Computed values

Calculations on tetragonal Ag2Li2S4Ti [I-42m] (+2% uniaxial strain along [001], other dimensions held) with DFT (PBEsol) yield a threshold energy for strong absorption (10 per micrometer) of 2.203 eV, a R at 589 nm of 31.42 %, a RI at 589 nm of 3.528, an extinction coefficient κ (λ = 589 nm) of 0.276, a RI at 193 nm of 2.026 and an extinction coefficient κ (λ = 193 nm) of 0.987.
With PBEsol+U, we obtain for rutile O2V [P4_2/mnm] (+1.5% shear strain between [110] and [001]) a DOS within ~0.2 eV of EF of 0.541 states/eV per atom, a spin polarization near the Fermi level of 100 % and a largest local magnetic moment (spin contribution) of 1.181 Bohr magnetons.
Calculations on tetragonal Al4CuIr5 [P4/mmm] with DFT (PBEsol) yield a DOS within ~0.2 eV of EF of 0.282 states/eV per atom.
Calculations on monoclinic Br3NaSn [P2_1] with rev-vdW-DF2 yield an average volume per atom of 32.0 Å³/atom.